SiO2/Si(001) system with nitrogen incorporation, Si atom (bonded to 1 O at 1.64 Å, 1 N at 1.74 Å and 2 Si at 2.34 to 2.36 Å; bonded to the added O; 1.2 Å into the Si from the interface) at a regular Si-Si bond with added O (charge 0; 1.1 Å into the Si from the interface) in a stack by HSE06 ΔSCF (remark: atoms' shifts narrowly missed their lab check; one small model of the interface; the frozen core made Si's shifts 12% too large in test molecules) => Si 2p binding energy minus its mean over interior atoms of the silicon without the defect 1.43 eV